Calculated properties

r2SCAN+rVV10 predicts that NbW4Mo (P3m1) has a calculated energy band gap of 0.0 eV. SCAN0 gives LiYSe<sub>2</sub> (P4/mmm) a calculated minimum direct band gap of 1.953 eV. LAK gives YSc2InN4 (Pmmm) a m<sub>e</sub>* of 0.36 m_0. DFT (LDA) predicts that BiSbS<sub>2</sub>O<sub>2</sub> (Cmcm) has a heat of formation of -0.9 eV/atom. DFT-PBEsol predicts that La<sub>3</sub>In<sub>2</sub>Ga (P-3m1) has a compression modulus of 55 GPa. DFT-r2SCAN gives AuCuAl<sub>2</sub>O<sub>4</sub> (P-6m2) (using the AuCuGa<sub>2</sub>O<sub>4</sub> cell parameters) a mean distance to the closest neighbouring atom of 1.960 Å and a ⟨d⟩ from the Al site to its 6 NNs of 1.967 Å. MGGAC gives CsRbK<sub>2</sub>I<sub>4</sub> (P2/m) (at p = 2 GPa) a calculated energy band gap of 5.4 eV. DFT-r2SCAN gives MgHg3S2Te2 (R3m) a V/N of 30 Å3/atom. PBEsol+SOC predicts that TiW<sub>5</sub>Si<sub>4</sub> (P4/mmm) has a density of states within about 0.2 eV of the Fermi energy of 0.781 states/eV per atom. PET-OMAD-S (machine-learned potential) predicts that wurtzite InN (P63mc) has a VRH shear modulus G of 48.52 GPa, a modulus of elasticity (Hill average) of 129.3 GPa, a polycrystalline Poisson's ratio ν (Hill average) of 0.333, a longitudinal sound velocity v<sub>l</sub> (polycrystalline) of 5.305 km/s, a transverse acoustic velocity v<sub>T</sub> in polycrystalline form of 2.654 km/s and a Debye temperature from elastic wave velocities of 355.3 K. In experiments on it, the Debye temperature is 660 K (298 K). HSEsol gives Ti3Pt2Si (P4/mmm) (on the lattice of Ti3Pt2Ga) (remark: without LO-TO splitting) a highest Γ-point phonon frequency of 344 cm^-1. vdW-DF2 predicts that Cs<sub>2</sub>RuBr<sub>2</sub>Cl<sub>4</sub> (I4/mmm) has a magnetization M of 0.2 μB/atom. DFT-r2SCAN predicts that Sn<sub>3</sub>GeSi<sub>10</sub> (R3m) has a cell length a of 4.030 Å, a lattice constant c of 69.31 Å, a density of 3.627 g/cm3 and a mean distance to the closest neighbouring atom of 2.402 Å. DFT (LDA) predicts that RuAl<sub>3</sub> (Cmcm) (using the NiAl<sub>3</sub> cell parameters) has a density of states within about 0.2 eV of the Fermi energy of 0.379 states/eV per atom. PBEsol+SOC gives Ir<sub>4</sub>Fe (R-3m) a density of states within about 0.2 eV of the Fermi energy of 1.004 states/eV per atom, a highest spin moment of any atom of 2.512 μ_B and a magnitude of the largest atomic orbital magnetic moment of 0.099 μ_B. DFT-r2SCAN gives Ba<sub>5</sub>V<sub>4</sub>O<sub>15</sub> (P-3m1) (remark: without LO-TO splitting) a highest Γ-point phonon frequency of 882 cm^-1. BEEF-vdW gives PbB<sub>2</sub>SO<sub>2</sub>F<sub>2</sub> (Cm) a V/N of 14 Å3/atom. DFT-HSE06 predicts that Cd<sub>3</sub>HgZn<sub>2</sub>Te<sub>6</sub> (Cm) has a calculated energy band gap of 1.3 eV. DFT-r2SCAN gives In<sub>3</sub>AlN<sub>4</sub> (P-43m) a cell length a of 4.837 Å, a density of 6.273 g/cm3, a mean distance to the closest neighbouring atom of 2.008 Å, a minimum distance from Al to its nearest neighbors of 1.916 Å and a distance from aluminum to the furthest atom in its first coordination sphere of 1.916 Å. DFT-r2SCAN gives Ge<sub>4</sub>SeTe<sub>3</sub> (Cmmm) a heat of formation of 0.0 eV/atom. PET-OMat-S+D3(BJ) (machine-learned potential) gives RuGa<sub>3</sub> (P4<sub>2</sub>/mnm) a highest zone-center phonon frequency of the computed cell of 313.6 cm^-1. DFT-r2SCAN gives Y<sub>3</sub>AuAl<sub>3</sub>Si<sub>2</sub> (P-62m) an electron-phonon resistivity at 300 K of 83 μΩ-cm. DFT (LDA) gives LaInO<sub>3</sub> (P6<sub>3</sub>/mmc) a calculated minimum direct band gap of 2.574 eV. r2SCAN-L predicts that Mo3SSe3Te2 (P3m1) has a density of states within about 0.2 eV of the Fermi energy of 0.344 states/eV per atom. r2SCAN+SOC gives PbGe7 (P-4m2) a V/N of 25 Å3/atom. PET-OMat-S (machine-learned potential) gives Y<sub>2</sub>ZrP<sub>3</sub> (I4/mmm) a softest optical mode frequency at q = 0 (negative if unstable) of 101.0 cm^-1. HISS+SOC gives Zn3SSeTe (Cm, #8) a m<sub>e</sub>* of 0.16 m_0. BEEF-vdW gives Hf<sub>2</sub>Pd<sub>2</sub>LiAg (Amm2) a V/N of 18 Å3/atom. DFT-PBEsol predicts that Mg<sub>3</sub>Cd<sub>3</sub>Se<sub>5</sub>Te (P3m1) has a calculated minimum direct band gap of 0.470 eV. DFT-HSE06 gives Mg3NiO4 (Pm-3m) (+1.5% uniaxial strain along [110]) a V/N of 9 Å3/atom. SCAN+rVV10 predicts that TiTaWGa (F-43m) has a V/N of 16 Å3/atom. optB88-vdW gives Sc3Ru2Ga (P4/mmm) a V/N of 17 Å3/atom.